First-principles data

We ran DFT (r2SCAN) on K$_2$MoF$_5$ (space group P4/mmm) (remark: not the ground state) and found that its conduction-band effective mass is 0.77 m₀.
When TiSiO$_4$ (space group I-4) is calculated with DFT (r2SCAN) (remark: doubtful), the conduction-band effective mass is 3.85 m₀.
When tetragonal Cs2AsBr5 (space group I4mm) is calculated with SCAN+rVV10, the conduction-band effective mass is 0.74 m₀.
We ran r2SCAN+D3(BJ)-ATM on Rb2OsO2F4 (space group C2/m) and found that its conduction-band effective mass is 4.51 m₀.
When Na$_2$Ga$_2$OSe$_3$ (space group C2) is calculated with mTASK, the conduction-band effective mass is 0.49 m₀.
We ran DFT (PBEsol) on Rb2TeSOF4 (space group Cm) and found that its conduction-band effective mass is 0.89 m₀.
We ran rMS-RPBEl on Na$_2$Pd$_3$Se$_4$ (space group Fmmm) and found that its conduction-band effective mass is 0.45 m₀.
When FrCs$_3$Br$_4$Cl$_4$ (space group Amm2) is calculated with EV93, the conduction-band effective mass is 1.60 m₀.
We ran DFT-LDA on CsKH$_2$I$_4$ (space group I422) and found that its conduction-band effective mass is 0.29 m₀.
When MgPbCdO2ICl (space group Cm) is calculated with DFT (PBEsol) (remark: doubtful), the conduction-band effective mass is 0.64 m₀.
When Cd$_2$Hg$_2$S$_3$Se (space group Pmm2) is calculated with DFT (r2SCAN), the conduction-band effective mass is 0.06 m₀.
We ran DFT (r2SCAN) on CsTaOBr4 (space group C2) (remark: doubtful) and found that its conduction-band effective mass is 2.51 m₀.
We ran HLE17 on CdAgPO$_4$ (space group I-4) and found that its conduction-band effective mass is 0.49 m₀.
When Cs$_2$BaZn$_2$Se$_3$S (space group Cm) is calculated with PBEsol+D3(BJ), the conduction-band effective mass is 0.26 m₀.
When BaSrAu2Si4P6 (space group Pm) is calculated with DFT (PBEsol), the conduction-band effective mass is 0.44 m₀.
We ran r2SCAN+rVV10 on CdMg$_3$ZnS$_2$Te$_3$ (space group Cm) and found that its conduction-band effective mass is 0.20 m₀.
When LiNb3O8 (space group Cm) is calculated with optB86b-vdW (remark: doubtful), the conduction-band effective mass is 2.90 m₀.
When Hf3ZrO8 (space group Pm) is calculated with DFT (r2SCAN), the conduction-band effective mass is 0.99 m₀.
When BaAgBiSe$_3$ (space group P2$_1$/m) is calculated with DFT (PBEsol), the conduction-band effective mass is 0.27 m₀.
We ran DFT (r2SCAN) on MgAl$_2$B$_2$O$_7$ (space group R32) and found that its conduction-band effective mass is 0.51 m₀.
When LaCN$_2$I (space group P2$_1$/m) is calculated with DFT (PBEsol) (remark: doubtful: two programs disagree under PBEsol), the conduction-band effective mass is 1.41 m₀.
We ran r2SCAN+rVV10 on RhNaK$_{2}$F$_{6}$ (space group Fm$\bar{3}$m) and found that its conduction-band effective mass is 2.00 m₀.
When CsRbLi2I4 (space group Imm2) is calculated with DFT (r2SCAN), the conduction-band effective mass is 0.36 m₀.
When Cu$_2$CdSnS$_2$Se$_2$ (space group Fmm2) is calculated with rMGGAC, the conduction-band effective mass is 0.12 m₀.